DFT results

WC gives In₄N₂PAs in Cm a density of states within about 0.2 eV of the Fermi energy of 0.154 states/eV per atom.
r2SCAN meta-GGA gives Ti₃Hf₂CN₄ in I4mm (under biaxial strain of -3% in the (110) plane) a density of states within about 0.2 eV of the Fermi energy of 0.334 states/eV per atom, a total energy per atom referenced to zero strain of 42.08 meV/atom and an average in-plane stress (tensile positive) of -22.67 GPa.
MS1 predicts that MoTi₂Zr in P4/mmm has a density of states within about 0.2 eV of the Fermi energy of 1.565 states/eV per atom and an average Fermi velocity of 2.778 10⁵ m/s.
MVS predicts that Sc₄Ge₂N in I4/mmm has a density of states within about 0.2 eV of the Fermi energy of 0.805 states/eV per atom.
MS1 predicts that Hf₅Te₄ in I4/m (+4.5% shear, axes [001] and [100]) has a density of states within about 0.2 eV of the Fermi energy of 0.537 states/eV per atom.
r2SCAN-L gives Pt₂Ge₃ in P6₃/mmc a density of states within about 0.2 eV of the Fermi energy of 0.390 states/eV per atom.
DFT (PBEsol) predicts that MoHfO₅ in Amm2 (under 2 GPa pressure) has a density of states within about 0.2 eV of the Fermi energy of 0.373 states/eV per atom.
WC predicts that Hf₃ScC₂Se₂ in P3m1 (at the lattice parameters of ScHf₃C₂S₂) has a density of states within about 0.2 eV of the Fermi energy of 0.305 states/eV per atom.
DFT (PBEsol) predicts that Pt₃GdGe in P4mm (at the lattice parameters of ScPt₃Ge) has a density of states within about 0.2 eV of the Fermi energy of 0.442 states/eV per atom, a spin polarisation of the electronic states near the Fermi level of -9.18 %, a polycrystalline shear modulus in the Voigt-Reuss-Hill approximation of 67.20 GPa, a VRH-averaged elastic modulus E of 175.6 GPa, an elastic stiffness coefficient c11 of 248.4 GPa and an elastic stiffness coefficient c12 of 149.1 GPa.
DFT-LDA predicts that In₄SeS₂ in R3̄m (remark: doubtful) has a density of states within about 0.2 eV of the Fermi energy of 0.394 states/eV per atom.
WC gives ScRuZn5 in P4/mmm a density of states within about 0.2 eV of the Fermi energy of 0.599 states/eV per atom.
r2SCAN meta-GGA gives Pt₃TiHf₄ in Cmmm (at the lattice parameters of Ta₄TiPt₃) a density of states within about 0.2 eV of the Fermi energy of 0.826 states/eV per atom.
WC predicts that CoFe₂Pt₃ in Pmm2 has a density of states within about 0.2 eV of the Fermi energy of 0.877 states/eV per atom, a spin polarisation of the electronic states near the Fermi level of -60.36 % and a maximum site-projected spin moment of 2.810 μ_B.
HSE06 hybrid DFT gives InHgAs in C2/m a density of states within about 0.2 eV of the Fermi energy of 0.309 states/eV per atom.
DFT (PBEsol) predicts that Ga₄Sc₅ in C2/m (at the lattice parameters of Sc₅Pb₄) has a density of states within about 0.2 eV of the Fermi energy of 1.023 states/eV per atom.
HSE06+D3(BJ) predicts that TaHf₂Se₄Te₂ in C2/m (+1.5% shear, axes [010] and [001]) has a density of states within about 0.2 eV of the Fermi energy of 0.223 states/eV per atom.
r2SCAN+rVV10 gives PdNbTe₄ in Cm a density of states within about 0.2 eV of the Fermi energy of 0.551 states/eV per atom.
DFT (PBEsol) gives Cr₃Pb₂As₂O₂ in I4̄m2 (under biaxial strain of -2% in the (001) plane) a density of states within about 0.2 eV of the Fermi energy of 0.603 states/eV per atom, a spin polarisation of the electronic states near the Fermi level of 40.62 %, a maximum site-projected spin moment of 2.650 μ_B, a total energy per atom referenced to zero strain of 2.128 meV/atom and an average in-plane stress (tensile positive) of -0.637 GPa.
DFT-LDA predicts that In₃Cu₂Co in P3̄m1 has a density of states within about 0.2 eV of the Fermi energy of 0.374 states/eV per atom.
TASK predicts that Rh in R3̄m (under 3 GPa pressure) has a density of states within about 0.2 eV of the Fermi energy of 1.427 states/eV per atom and an average Fermi velocity of 4.308 10⁵ m/s.
SCAN predicts that InGa3As2Bi2 in Pmm2 (on the lattice of InGa3As2Sb2) has a density of states within about 0.2 eV of the Fermi energy of 0.040 states/eV per atom.
r2SCAN meta-GGA gives Sn₈AuCu in C222 ((010) in-plane biaxial strain of +1.6%, no out-of-plane cell relaxation) (remark: doubtful) a density of states within about 0.2 eV of the Fermi energy of 0.445 states/eV per atom.
HSEsol gives alpha-AuTi a density of states within about 0.2 eV of the Fermi energy of 0.391 states/eV per atom and an average Fermi velocity of 5.772 10⁵ m/s.
BLYP gives Heusler GaCo₂Fe (under 6 GPa pressure) a density of states within about 0.2 eV of the Fermi energy of 0.263 states/eV per atom, an average Fermi velocity of 6.296 10⁵ m/s, a spin polarisation of the electronic states near the Fermi level of 57.87 % and a maximum site-projected spin moment of 2.777 μ_B.